Computed values

Task: estimate the TASK result for a Ga vacancy near the interface of SiO2 on GaN(1-100) (4.3 Å into the GaN from interface 2, at a site bonded to 4 N) (remark: one site in one model; the same calculation in HSE06 missed its lab check).
Answer: transition level above valence band of GaN (0/-1) 0.83 eV, transition level above valence band of GaN (-1/-2) 1.36 eV and transition level above valence band of GaN (-2/-3) 1.91 eV